Relaxed structures from a DFT study of interstitial Au at the 90° Shockley partial in Si (Fd-3m)

They can include metastable forms and reference structures, such as a clean host or a free molecule. Learned potentials proposed many of the starting structures, and made any amorphous part.

The defect in the dipole's cell (AuSi576, charge -1), relaxed in r2SCAN:
577
Lattice="18.8602 -18.9094 0.0129 21.0645 18.9094 -0.0214 0 0 15.3992" pbc="T T T"
Si 19.646 -16.157 0.02
Si 21.831 -15.354 0.019
Si 15.071 -13.006 0.018
Si 21.736 -12.998 0.014
Si 17.291 -12.21 0.018
Si 23.919 -12.168 0.012
Si 17.258 -9.845 0.012
Si 23.891 -9.829 0.007
Si 19.483 -9.059 0.011
Si 19.513 -6.699 0.01
Si 28.322 -5.953 0.019
Si 8.258 -5.884 0.007
Si 15.067 -5.902 0.005
Si 21.739 -5.908 0.006
Si 28.35 -3.616 0.021
Si 34.777 -3.587 0.017
Si 15.165 -3.535 0.003
Si 21.841 -3.548 0.005
Si 3.691 -2.763 0.015
Si 17.437 -2.76 0.003
Si 24.074 -2.76 -0.003
Si 17.732 -0.409 0.011
Si 36.696 -0.412 0.007
Si 1.148 0.398 0.003
Si 20.253 2.746 0.004
Si 34.013 2.733 0.008
Si 7.344 2.789 0
Si 13.745 2.895 0.017
Si 29.311 3.426 0.044
Si 22.503 3.538 0.002
Si 36.235 3.539 0.012
Si 15.952 3.608 0.007
Si 29.35 5.826 0.014
Si 16.013 5.944 0.009
Si 22.613 5.897 0.001
Si 18.222 6.716 0.002
Si 24.858 6.671 0.004
Si 24.89 9.039 0.001
Si 11.641 9.066 -0.01
Si 18.243 9.064 0.005
Si 13.845 9.836 0.025
Si 20.457 9.838 -0.007
Si 27.125 9.824 0.012
Si 20.428 12.189 -0.012
Si 27.102 12.2 0
Si 16.004 12.978 0.003
Si 22.635 12.986 -0.008
Si 22.549 15.344 -0.011
Si 18.093 16.134 0.006
Si 30.554 -2.888 0.135
Si 3.395 -0.4 0.064
Si 7.638 0.426 0.067
Si 13.818 12.17 0.059
Si 13.348 0.613 0.263
Si 31.036 -0.642 0.568
Si 11.137 0.616 1.257
Si 33.17 -0.526 1.645
Si 11.719 -3.428 1.805
Si 10.579 2.868 1.76
Si 18.519 -15.36 1.948
Si 18.419 -13.004 1.941
Si 25.025 -12.962 1.922
Si 13.896 -12.268 1.943
Si 20.624 -12.208 1.938
Si 13.893 -9.874 1.932
Si 20.591 -9.853 1.933
Si 27.185 -9.82 1.906
Si 16.129 -9.07 1.94
Si 22.797 -9.051 1.934
Si 29.403 -9.092 1.926
Si 9.424 -9.038 1.939
Si 29.396 -6.772 1.933
Si 16.163 -6.693 1.941
Si 22.823 -6.702 1.931
Si 9.431 -6.636 1.928
Si 18.408 -5.913 1.936
Si 25.036 -5.921 1.923
Si 11.685 -5.828 1.868
Si 25.121 -3.571 1.924
Si 4.839 -3.538 1.948
Si 18.511 -3.549 1.939
Si 20.76 -2.757 1.928
Si 27.332 -2.801 1.947
Si 14.055 -2.704 1.907
Si 21.034 -0.404 1.911
Si 27.573 -0.449 1.865
Si 23.303 0.384 1.861
Si 37.821 0.382 1.892
Si 23.612 2.733 1.915
Si 4.08 2.756 1.934
Si 16.964 2.756 1.935
Si 19.189 3.547 1.931
Si 25.906 3.48 1.91
Si 32.687 3.47 1.876
Si 6.23 3.605 1.905
Si 12.712 3.731 1.921
Si 19.293 5.904 1.927
Si 25.983 5.858 1.917
Si 32.7 5.856 1.886
Si 12.734 6.039 1.93
Si 14.948 6.745 1.934
Si 21.519 6.693 1.926
Si 8.342 6.767 1.862
Si 28.262 9.024 1.935
Si 14.951 9.073 1.944
Si 21.554 9.052 1.925
Si 23.78 9.84 1.924
Si 17.148 9.861 1.929
Si 17.113 12.206 1.929
Si 23.757 12.205 1.923
Si 19.321 12.965 1.911
Si 25.98 13.005 1.926
Si 19.24 15.304 1.9
Si 21.418 16.133 1.91
Si 21.166 18.497 1.883
Si 16.327 -16.185 1.952
Si 31.585 -5.991 2.021
Si 33.71 -2.799 1.956
Si 7.061 -2.707 1.955
Si 14.528 -0.375 2.008
Si 4.498 0.411 2
Si 16.743 0.4 1.959
Si 30.382 2.629 2.018
Si 28.245 6.623 1.956
Si 31.558 -3.664 2.086
Si 6.806 -0.34 2.105
Si 29.765 0.32 2.293
Si 11.236 -0.344 3.463
Si 32.494 0.724 3.596
Si 9.47 3.684 3.696
Si 26.085 -9.073 3.837
Si 12.772 -9.04 3.845
Si 26.086 -6.746 3.848
Si 12.789 -6.639 3.823
Si 21.837 -3.558 3.85
Si 24.061 -2.767 3.846
Si 10.659 -2.651 3.753
Si 36.98 -0.52 3.847
Si 24.278 -0.411 3.822
Si 1.125 0.393 3.85
Si 26.493 0.354 3.768
Si 13.684 2.783 3.827
Si 33.797 2.782 3.822
Si 36.151 3.413 3.837
Si 22.517 3.535 3.841
Si 22.625 5.898 3.845
Si 9.452 6.009 3.764
Si 31.596 6.643 3.846
Si 24.872 6.676 3.84
Si 18.233 9.046 3.849
Si 24.908 9.053 3.844
Si 20.418 12.186 3.849
Si 27.145 12.248 3.846
Si 22.625 12.979 3.847
Si 22.53 15.335 3.844
Si 19.652 -16.158 3.87
Si 21.835 -15.35 3.87
Si 15.042 -13.091 3.859
Si 21.734 -12.999 3.862
Si 17.264 -12.25 3.861
Si 23.925 -12.199 3.856
Si 10.537 -9.867 3.86
Si 17.249 -9.877 3.858
Si 23.886 -9.856 3.854
Si 19.474 -9.078 3.857
Si 19.51 -6.715 3.855
Si 28.299 -6.037 3.852
Si 15.05 -5.876 3.862
Si 21.734 -5.915 3.854
Si 8.32 -5.805 3.863
Si 28.313 -3.73 3.86
Si 34.838 -3.551 3.871
Si 15.123 -3.498 3.868
Si 8.311 -3.391 3.854
Si 3.664 -2.77 3.866
Si 17.415 -2.747 3.865
Si 3.354 -0.407 3.87
Si 17.716 -0.396 3.92
Si 13.431 0.424 3.9
Si 19.986 0.394 3.87
Si 20.266 2.747 3.852
Si 26.978 2.684 3.868
Si 7.298 2.891 3.857
Si 15.9 3.556 3.855
Si 29.351 5.806 3.907
Si 15.99 5.909 3.857
Si 18.204 6.694 3.851
Si 11.643 6.778 3.851
Si 11.64 9.099 3.857
Si 13.857 9.832 3.875
Si 20.446 9.832 3.851
Si 27.147 9.855 3.852
Si 13.845 12.158 3.905
Si 16.019 13.002 3.856
Si 18.194 16.065 3.852
Si 30.44 -2.852 4.02
Au 34.889 0.475 3.954
Si 29.316 3.401 3.965
Si 7.714 0.602 4.123
Si 29.867 -0.599 4.525
Si 9.914 0.608 5.126
Si 27.661 -0.629 5.527
Si 10.449 2.852 5.628
Si 11.709 -3.439 5.738
Si 33.346 -0.426 5.686
Si 8.356 6.747 5.713
Si 16.317 -16.193 5.781
Si 18.512 -15.367 5.794
Si 18.413 -13.01 5.788
Si 25.023 -12.947 5.795
Si 13.935 -12.227 5.775
Si 20.619 -12.216 5.787
Si 20.582 -9.861 5.784
Si 13.912 -9.847 5.765
Si 27.192 -9.829 5.758
Si 16.144 -9.059 5.779
Si 22.789 -9.067 5.778
Si 29.397 -9.063 5.791
Si 9.422 -9.046 5.788
Si 16.176 -6.691 5.775
Si 22.807 -6.722 5.78
Si 29.392 -6.741 5.797
Si 9.429 -6.647 5.785
Si 25.016 -5.952 5.773
Si 31.594 -5.989 5.836
Si 18.418 -5.913 5.779
Si 11.678 -5.837 5.762
Si 4.824 -3.555 5.783
Si 18.525 -3.553 5.777
Si 25.072 -3.619 5.776
Si 27.277 -2.907 5.767
Si 20.772 -2.757 5.777
Si 33.692 -2.772 5.769
Si 7.031 -2.711 5.771
Si 14.015 -2.699 5.817
Si 21.052 -0.406 5.788
Si 4.331 0.404 5.828
Si 16.584 0.406 5.843
Si 23.288 0.397 5.769
Si 37.875 0.381 5.786
Si 16.951 2.749 5.782
Si 23.592 2.746 5.776
Si 4.083 2.768 5.785
Si 19.184 3.54 5.774
Si 25.867 3.517 5.773
Si 6.238 3.627 5.801
Si 12.66 3.587 5.753
Si 32.8 3.567 5.814
Si 12.703 5.932 5.76
Si 19.291 5.901 5.775
Si 25.967 5.884 5.775
Si 32.758 5.919 5.789
Si 14.914 6.702 5.782
Si 21.521 6.683 5.772
Si 28.224 6.655 5.802
Si 14.935 9.043 5.795
Si 21.554 9.043 5.774
Si 28.253 9.042 5.783
Si 17.14 9.832 5.773
Si 23.78 9.827 5.771
Si 17.117 12.178 5.767
Si 23.752 12.192 5.77
Si 19.322 12.958 5.789
Si 25.973 12.989 5.771
Si 19.251 15.301 5.795
Si 21.43 16.135 5.783
Si 21.23 18.506 5.813
Si 31.569 -3.665 5.885
Si 6.537 -0.375 5.882
Si 14.263 -0.336 5.946
Si 30.608 2.671 5.886
Si 31.18 0.363 6.208
Si 9.82 -0.374 7.31
Si 26.75 0.324 7.534
Si 10.409 -2.684 7.596
Si 24.434 -0.416 7.638
Si 36.724 -0.416 7.649
Si 34.499 0.376 7.555
Si 9.466 3.675 7.587
Si 9.442 5.998 7.64
Si 19.653 -16.155 7.724
Si 21.837 -15.35 7.723
Si 15.069 -13.013 7.707
Si 21.74 -12.994 7.713
Si 17.289 -12.213 7.713
Si 23.923 -12.164 7.711
Si 10.537 -9.854 7.721
Si 17.257 -9.847 7.71
Si 23.897 -9.823 7.706
Si 12.781 -9.063 7.693
Si 19.482 -9.06 7.709
Si 26.104 -9.04 7.683
Si 12.812 -6.676 7.672
Si 19.513 -6.699 7.709
Si 26.123 -6.701 7.697
Si 8.257 -5.884 7.709
Si 15.066 -5.903 7.702
Si 21.739 -5.908 7.706
Si 28.336 -5.931 7.718
Si 28.38 -3.586 7.724
Si 34.796 -3.614 7.678
Si 8.186 -3.511 7.699
Si 15.164 -3.536 7.702
Si 21.842 -3.548 7.707
Si 3.693 -2.763 7.729
Si 17.436 -2.76 7.702
Si 24.075 -2.759 7.698
Si 17.733 -0.41 7.71
Si 19.969 0.396 7.692
Si 20.253 2.747 7.703
Si 27.006 2.685 7.666
Si 34.011 2.71 7.694
Si 7.343 2.789 7.701
Si 13.744 2.895 7.715
Si 29.31 3.425 7.742
Si 22.504 3.538 7.702
Si 36.232 3.53 7.691
Si 15.951 3.608 7.704
Si 29.349 5.824 7.72
Si 16.013 5.944 7.706
Si 22.613 5.897 7.702
Si 11.646 6.742 7.681
Si 18.221 6.717 7.7
Si 24.858 6.671 7.703
Si 31.589 6.663 7.708
Si 24.89 9.038 7.702
Si 11.642 9.065 7.687
Si 18.242 9.065 7.702
Si 13.846 9.833 7.721
Si 20.458 9.836 7.705
Si 27.125 9.823 7.711
Si 20.43 12.185 7.711
Si 27.102 12.199 7.701
Si 16.014 12.958 7.684
Si 22.637 12.984 7.701
Si 22.552 15.341 7.705
Si 18.103 16.129 7.685
Si 3.406 -0.4 7.811
Si 1.168 0.402 7.783
Si 7.637 0.426 7.772
Si 13.821 12.167 7.75
Si 30.592 -2.842 7.85
Si 13.348 0.613 7.961
Si 31.105 -0.598 8.389
Si 11.138 0.616 8.955
Si 33.332 -0.584 9.346
Si 11.721 -3.429 9.504
Si 10.58 2.867 9.459
Si 16.321 -16.157 9.639
Si 18.524 -15.356 9.644
Si 18.419 -12.998 9.637
Si 25.026 -12.961 9.622
Si 13.894 -12.268 9.632
Si 20.627 -12.205 9.636
Si 13.889 -9.874 9.626
Si 20.593 -9.849 9.631
Si 27.186 -9.82 9.604
Si 16.128 -9.072 9.637
Si 29.403 -9.094 9.623
Si 9.423 -9.034 9.644
Si 22.801 -9.048 9.632
Si 29.398 -6.774 9.628
Si 16.161 -6.694 9.639
Si 22.828 -6.698 9.629
Si 9.431 -6.634 9.63
Si 18.407 -5.914 9.635
Si 25.043 -5.914 9.622
Si 11.686 -5.829 9.567
Si 25.131 -3.563 9.623
Si 18.51 -3.549 9.638
Si 33.74 -2.877 9.626
Si 20.758 -2.756 9.627
Si 14.056 -2.704 9.606
Si 21.033 -0.403 9.611
Si 27.59 -0.433 9.576
Si 23.303 0.384 9.562
Si 37.701 0.39 9.612
Si 23.609 2.733 9.617
Si 4.085 2.757 9.638
Si 16.963 2.756 9.634
Si 32.726 3.378 9.617
Si 19.187 3.549 9.63
Si 25.901 3.482 9.614
Si 6.234 3.606 9.608
Si 12.713 3.73 9.62
Si 32.712 5.796 9.613
Si 19.29 5.906 9.628
Si 25.981 5.86 9.619
Si 12.734 6.038 9.628
Si 14.948 6.743 9.631
Si 21.518 6.69 9.628
Si 8.343 6.767 9.561
Si 21.554 9.048 9.632
Si 28.261 9.026 9.636
Si 14.95 9.071 9.641
Si 23.779 9.839 9.627
Si 17.148 9.858 9.628
Si 17.109 12.203 9.626
Si 23.757 12.203 9.629
Si 19.306 12.988 9.624
Si 25.981 13.002 9.629
Si 19.206 15.339 9.617
Si 21.396 16.137 9.617
Si 21.085 18.497 9.627
Si 31.59 -6.005 9.716
Si 4.841 -3.541 9.656
Si 27.347 -2.791 9.65
Si 7.063 -2.707 9.659
Si 14.529 -0.375 9.706
Si 4.516 0.414 9.724
Si 16.744 0.401 9.657
Si 30.369 2.64 9.724
Si 28.241 6.627 9.656
Si 31.569 -3.679 9.78
Si 6.819 -0.339 9.817
Si 29.779 0.336 10.034
Si 11.241 -0.345 11.161
Si 34.25 0.338 11.375
Si 9.474 3.684 11.396
Si 26.085 -9.074 11.537
Si 12.773 -9.04 11.544
Si 26.087 -6.747 11.546
Si 12.79 -6.639 11.522
Si 28.302 -6.043 11.549
Si 21.838 -3.555 11.547
Si 24.063 -2.765 11.543
Si 10.663 -2.651 11.453
Si 24.28 -0.41 11.521
Si 36.567 -0.415 11.496
Si 26.498 0.361 11.473
Si 33.979 2.704 11.521
Si 13.686 2.783 11.526
Si 22.512 3.533 11.542
Si 36.208 3.523 11.535
Si 22.623 5.895 11.545
Si 9.452 6.008 11.463
Si 31.602 6.633 11.546
Si 24.869 6.676 11.54
Si 11.643 6.775 11.55
Si 24.907 9.052 11.544
Si 27.148 12.247 11.546
Si 22.617 12.982 11.548
Si 22.515 15.339 11.545
Si 18.103 16.146 11.543
Si 19.647 -16.155 11.57
Si 21.833 -15.349 11.57
Si 15.06 -13.02 11.556
Si 21.732 -12.999 11.561
Si 17.284 -12.223 11.56
Si 23.924 -12.199 11.556
Si 10.541 -9.872 11.558
Si 17.258 -9.857 11.557
Si 23.886 -9.856 11.553
Si 19.482 -9.068 11.556
Si 19.514 -6.707 11.554
Si 15.05 -5.876 11.562
Si 21.738 -5.911 11.553
Si 8.32 -5.8 11.562
Si 28.32 -3.736 11.557
Si 34.803 -3.594 11.584
Si 15.123 -3.498 11.568
Si 8.315 -3.39 11.553
Si 3.655 -2.771 11.566
Si 17.414 -2.747 11.564
Si 3.337 -0.41 11.573
Si 17.714 -0.396 11.619
Si 1.095 0.393 11.554
Si 13.435 0.424 11.598
Si 19.982 0.395 11.568
Si 20.261 2.747 11.552
Si 26.976 2.691 11.572
Si 7.304 2.891 11.558
Si 15.9 3.557 11.555
Si 29.348 5.82 11.609
Si 15.99 5.91 11.557
Si 18.203 6.697 11.552
Si 18.229 9.05 11.553
Si 11.637 9.094 11.555
Si 13.854 9.819 11.575
Si 20.441 9.838 11.552
Si 27.146 9.856 11.552
Si 13.838 12.141 11.605
Si 20.407 12.195 11.551
Si 16.012 12.971 11.563
Si 30.453 -2.869 11.715
Si 29.314 3.422 11.672
Si 7.735 0.605 11.823
Si 29.874 -0.621 12.215
Si 9.928 0.61 12.827
Si 27.672 -0.625 13.224
Si 10.454 2.856 13.328
Si 11.711 -3.439 13.438
Si 33.405 -0.406 13.421
Si 37.677 0.383 13.437
Si 8.356 6.746 13.413
Si 16.297 -16.164 13.489
Si 18.507 -15.368 13.493
Si 18.409 -13.008 13.49
Si 25.023 -12.947 13.495
Si 13.937 -12.217 13.483
Si 20.617 -12.217 13.488
Si 20.582 -9.861 13.484
Si 13.911 -9.84 13.469
Si 27.191 -9.831 13.457
Si 16.146 -9.056 13.48
Si 22.789 -9.067 13.478
Si 29.397 -9.066 13.491
Si 9.42 -9.038 13.478
Si 16.176 -6.688 13.476
Si 22.808 -6.721 13.479
Si 29.392 -6.745 13.497
Si 9.43 -6.642 13.48
Si 25.017 -5.952 13.472
Si 31.597 -6 13.536
Si 18.419 -5.912 13.479
Si 11.68 -5.838 13.461
Si 4.825 -3.557 13.477
Si 18.524 -3.552 13.476
Si 25.072 -3.616 13.472
Si 27.28 -2.908 13.46
Si 20.772 -2.756 13.475
Si 33.691 -2.772 13.493
Si 7.033 -2.712 13.467
Si 14.016 -2.699 13.517
Si 21.049 -0.405 13.485
Si 4.347 0.407 13.507
Si 16.583 0.406 13.544
Si 23.284 0.397 13.466
Si 16.949 2.75 13.483
Si 23.588 2.746 13.475
Si 4.084 2.769 13.481
Si 19.182 3.54 13.474
Si 25.86 3.52 13.473
Si 32.848 3.512 13.478
Si 6.239 3.628 13.499
Si 12.664 3.589 13.454
Si 12.704 5.934 13.461
Si 19.289 5.9 13.475
Si 25.965 5.887 13.474
Si 32.774 5.885 13.467
Si 14.915 6.703 13.484
Si 21.52 6.682 13.47
Si 28.22 6.662 13.504
Si 14.933 9.043 13.499
Si 21.553 9.04 13.469
Si 28.253 9.047 13.483
Si 17.137 9.835 13.48
Si 23.779 9.827 13.469
Si 17.106 12.182 13.483
Si 23.752 12.192 13.465
Si 19.3 12.99 13.475
Si 25.973 12.988 13.468
Si 19.205 15.348 13.477
Si 21.399 16.142 13.474
Si 21.099 18.505 13.457
Si 31.569 -3.679 13.585
Si 6.549 -0.376 13.57
Si 14.263 -0.336 13.646
Si 30.618 2.686 13.582
Si 31.198 0.375 13.832
Si 9.822 -0.374 15.009
Si 26.742 0.325 15.229
Si 10.41 -2.684 15.294
Si 24.429 -0.415 15.332
Si 34.472 0.398 15.341
Si 9.467 3.676 15.286
Si 9.442 5.999 15.34
Si 10.535 -9.847 15.402
Si 12.782 -9.061 15.397
Si 26.097 -9.049 15.383
Si 12.812 -6.675 15.374
Si 26.112 -6.713 15.397
Si 8.187 -3.511 15.396
Si 19.968 0.396 15.392
Si 27.007 2.685 15.356
Si 11.646 6.743 15.381
Si 31.587 6.674 15.374
